First-principles data

Q: What does r2SCAN+rVV10 give for YAgTe2 in P-421m?
A: The rms atomic displacement of silver per Cartesian direction at 298 K is 0.160 angstrom, the rms atomic displacement of yttrium per Cartesian direction at 298 K is 0.108 angstrom and the rms atomic displacement of tellurium per Cartesian direction at 298 K is 0.110 angstrom.

Q: What does r2SCAN give for Ni₄Sc₃Si₄ in Immm, orthorhombic?
A: The rms atomic displacement of scandium per Cartesian direction at 298 K is 0.071 angstrom, the rms atomic displacement of nickel per Cartesian direction at 298 K is 0.069 angstrom and the rms atomic displacement of silicon per Cartesian direction at 298 K is 0.067 angstrom.

Q: What does r2SCAN give for Hf₂CN in R3̄m, rhombohedral?
A: The rms atomic displacement of hafnium per Cartesian direction at 298 K is 0.050 angstrom, the rms atomic displacement of carbon per Cartesian direction at 298 K is 0.057 angstrom and the rms atomic displacement of nitrogen per Cartesian direction at 298 K is 0.061 angstrom.

Task: estimate the r2SCAN+rVV10 result for ErHCl in R3̄m, rhombohedral.
Answer: rms atomic displacement of erbium per Cartesian direction at 298 K 0.086 angstrom, rms atomic displacement of hydrogen per Cartesian direction at 298 K 0.142 angstrom and rms atomic displacement of chlorine per Cartesian direction at 298 K 0.102 angstrom

Task: estimate the r2SCAN+rVV10 result for Ba3SrTe4 in Cmmm.
Answer: rms atomic displacement of barium per Cartesian direction at 298 K 0.111 angstrom, rms atomic displacement of strontium per Cartesian direction at 298 K 0.116 angstrom and rms atomic displacement of tellurium per Cartesian direction at 298 K 0.112 angstrom

Task: estimate the r2SCAN+rVV10 result for BaAsS₃ in P2₁/c, monoclinic.
Answer: rms atomic displacement of barium per Cartesian direction at 298 K 0.126 angstrom, rms atomic displacement of arsenic per Cartesian direction at 298 K 0.112 angstrom and rms atomic displacement of sulfur per Cartesian direction at 298 K 0.132 angstrom

Q: What does r2SCAN give for TiZn₂O₄ in P4₃22, tetragonal?
A: The rms atomic displacement of zinc per Cartesian direction at 298 K is 0.082 angstrom, the rms atomic displacement of titanium per Cartesian direction at 298 K is 0.076 angstrom and the rms atomic displacement of oxygen per Cartesian direction at 298 K is 0.076 angstrom.

Task: estimate the r2SCAN+rVV10 result for Rb2S2 in P-62m.
Answer: rms atomic displacement of rubidium per Cartesian direction at 298 K 0.160 angstrom and rms atomic displacement of sulfur per Cartesian direction at 298 K 0.157 angstrom

Task: estimate the r2SCAN result for IrPdSrO₆ in P3̄1c, trigonal.
Answer: rms atomic displacement of strontium per Cartesian direction at 298 K 0.089 angstrom, rms atomic displacement of palladium per Cartesian direction at 298 K 0.070 angstrom, rms atomic displacement of iridium per Cartesian direction at 298 K 0.070 angstrom and rms atomic displacement of oxygen per Cartesian direction at 298 K 0.095 angstrom

Q: What does r2SCAN+rVV10 give for CuYBaTe₂Se in Cmcm, orthorhombic?
A: The rms atomic displacement of barium per Cartesian direction at 298 K is 0.106 angstrom, the rms atomic displacement of yttrium per Cartesian direction at 298 K is 0.093 angstrom, the rms atomic displacement of copper per Cartesian direction at 298 K is 0.137 angstrom, the rms atomic displacement of tellurium per Cartesian direction at 298 K is 0.095 angstrom and the rms atomic displacement of selenium per Cartesian direction at 298 K is 0.093 angstrom.

Q: What does r2SCAN give for NbPrNaKO₅ in P4/nmm, tetragonal?
A: The rms atomic displacement of potassium per Cartesian direction at 298 K is 0.163 angstrom, the rms atomic displacement of sodium per Cartesian direction at 298 K is 0.095 angstrom, the rms atomic displacement of praseodymium per Cartesian direction at 298 K is 0.075 angstrom, the rms atomic displacement of niobium per Cartesian direction at 298 K is 0.070 angstrom and the rms atomic displacement of oxygen per Cartesian direction at 298 K is 0.098 angstrom.

Task: estimate the r2SCAN+rVV10 result for PtTl₂Cl₆ in Fm3̄m, cubic.
Answer: rms atomic displacement of thallium per Cartesian direction at 298 K 0.176 angstrom, rms atomic displacement of platinum per Cartesian direction at 298 K 0.106 angstrom and rms atomic displacement of chlorine per Cartesian direction at 298 K 0.150 angstrom

Q: What does r2SCAN give for ZrSc₃Li₃Se₈ in R3̄m, rhombohedral?
A: The rms atomic displacement of lithium per Cartesian direction at 298 K is 0.186 angstrom, the rms atomic displacement of scandium per Cartesian direction at 298 K is 0.097 angstrom, the rms atomic displacement of zirconium per Cartesian direction at 298 K is 0.102 angstrom and the rms atomic displacement of selenium per Cartesian direction at 298 K is 0.093 angstrom.

Q: What does r2SCAN give for Pd₅Se₈ in F4̄3m, cubic?
A: The rms atomic displacement of palladium per Cartesian direction at 298 K is 0.101 angstrom and the rms atomic displacement of selenium per Cartesian direction at 298 K is 0.107 angstrom.

Task: estimate the r2SCAN+rVV10 result for Bi₂Au₃K₂Fr in R3̄m, rhombohedral.
Answer: rms atomic displacement of francium per Cartesian direction at 298 K 0.164 angstrom, rms atomic displacement of potassium per Cartesian direction at 298 K 0.167 angstrom, rms atomic displacement of gold per Cartesian direction at 298 K 0.192 angstrom and rms atomic displacement of bismuth per Cartesian direction at 298 K 0.147 angstrom

Q: What does r2SCAN give for Gd3YO6 in R-3?
A: The rms atomic displacement of gadolinium per Cartesian direction at 298 K is 0.065 angstrom, the rms atomic displacement of yttrium per Cartesian direction at 298 K is 0.066 angstrom and the rms atomic displacement of oxygen per Cartesian direction at 298 K is 0.080 angstrom.

Q: What does r2SCAN give for albite (AlNaSi₃O₈)?
A: The rms atomic displacement of sodium per Cartesian direction at 298 K is 0.177 angstrom, the rms atomic displacement of aluminum per Cartesian direction at 298 K is 0.080 angstrom, the rms atomic displacement of silicon per Cartesian direction at 298 K is 0.077 angstrom and the rms atomic displacement of oxygen per Cartesian direction at 298 K is 0.109 angstrom.

Task: estimate the r2SCAN+U result for gamma-FeLiO₂.
Answer: rms atomic displacement of lithium per Cartesian direction at 298 K 0.134 angstrom, rms atomic displacement of iron per Cartesian direction at 298 K 0.066 angstrom and rms atomic displacement of oxygen per Cartesian direction at 298 K 0.072 angstrom

Task: estimate the r2SCAN result for LaVO4 in P21/c.
Answer: rms atomic displacement of lanthanum per Cartesian direction at 298 K 0.079 angstrom, rms atomic displacement of vanadium per Cartesian direction at 298 K 0.073 angstrom and rms atomic displacement of oxygen per Cartesian direction at 298 K 0.104 angstrom

Q: What does r2SCAN+rVV10 give for Sr2ZnSbP in Cmc21?
A: The rms atomic displacement of strontium per Cartesian direction at 298 K is 0.106 angstrom, the rms atomic displacement of zinc per Cartesian direction at 298 K is 0.114 angstrom, the rms atomic displacement of antimony per Cartesian direction at 298 K is 0.097 angstrom and the rms atomic displacement of phosphorus per Cartesian direction at 298 K is 0.096 angstrom.

Task: estimate the r2SCAN+U result for rhombohedral ZrCoF₆.
Answer: rms atomic displacement of cobalt per Cartesian direction at 298 K 0.093 angstrom, rms atomic displacement of zirconium per Cartesian direction at 298 K 0.089 angstrom and rms atomic displacement of fluorine per Cartesian direction at 298 K 0.137 angstrom

Task: estimate the r2SCAN result for SrGa2Si2O8 in P21/c.
Answer: rms atomic displacement of strontium per Cartesian direction at 298 K 0.093 angstrom, rms atomic displacement of gallium per Cartesian direction at 298 K 0.079 angstrom, rms atomic displacement of silicon per Cartesian direction at 298 K 0.075 angstrom and rms atomic displacement of oxygen per Cartesian direction at 298 K 0.100 angstrom

Task: estimate the r2SCAN+rVV10 result for ZnBa₂Sb₂ in Cmc2₁, orthorhombic.
Answer: rms atomic displacement of barium per Cartesian direction at 298 K 0.120 angstrom, rms atomic displacement of zinc per Cartesian direction at 298 K 0.138 angstrom and rms atomic displacement of antimony per Cartesian direction at 298 K 0.109 angstrom

Task: estimate the r2SCAN+rVV10 result for GaBa₂AsO in P2₁/m, monoclinic.
Answer: rms atomic displacement of barium per Cartesian direction at 298 K 0.115 angstrom, rms atomic displacement of gallium per Cartesian direction at 298 K 0.110 angstrom, rms atomic displacement of arsenic per Cartesian direction at 298 K 0.109 angstrom and rms atomic displacement of oxygen per Cartesian direction at 298 K 0.119 angstrom